Computed values

crystal	symmetry	case	functional	remark	result
orthorhombic MoFe	Cmme, No. 67	(010) face, 8.3 Å thin film	PBEsol	-	density of states within about 0.2 eV of the Fermi level 0.901 states/eV per atom; spin polarisation near the Fermi level -11.74 %; largest spin moment on one atom 2.390 μB
monoclinic InScAl2O6	P2_1/c, No. 14	(010) face, 7.7 Å thin film	HSE06	-	ionization energy 7.4 eV
triclinic Zr2SnSiO8	P-1, No. 2	-	r²SCAN	-	volume 11 Å³/atom
trigonal BaMg2P2	P-3m1, No. 164	(11-20) face, 11.0 Å thin film	PET-OMAD-S (machine-learned potential)	-	surface energy 0.8 J/m2
hexagonal Ti5Ge3	P6_3/mcm, No. 193	neutral H interstitial (H_i), supercell of 32 atoms	optB88-vdW	-	density of states within about 0.4 eV of the Fermi level 0.798 states/eV per atom
cubic MgLiBi	F-43m, No. 216	(110) face, 7.0 Å thin film	PBE	doubtful: the cells may differ in a second way, such as a distortion that only some of them made, so their differences needn't come from the stated change	ionization energy 3.5 eV
berndtite (stannic sulfide)	P-3m1, No. 164	neutral S-on-Sn antisite (SSn), (0001) biaxial strain ε = +1%, 27-atom cell, Sn-rich limit	LDA	-	formation energy 3.2 eV
hexagonal TaPbSe2	P-6m2, No. 187	(11-20) face, 7.0 Å thin film	PBE	doubtful	density of states within about 0.2 eV of the Fermi level 0.395 states/eV per atom
cubic gadolinium monosulfide	Fm-3m, No. 225	-	PBEsol	not the ground state	density of states within about 0.2 eV of the Fermi level 0.771 states/eV per atom; mean Fermi velocity 4.610 10⁵ m/s; spin polarisation near the Fermi level -51.13 %; largest spin moment on one atom 6.771 μB
monoclinic titanium monoaluminide	C2/m, No. 12	substitutional vanadium on the Ti site, site fraction 1/18	r2SCAN+rVV10	-	density of states within about 0.4 eV of the Fermi level 0.624 states/eV per atom
orthorhombic Ta2S5	Pmmn, No. 59	(010) face, 7.5 Å thin film	PBEsol	-	surface energy 0.6 J/m2
monoclinic Bi2Sb2S3TeSe2	Pm, No. 6	-	rev-vdW-DF2	-	volume 28 Å³/atom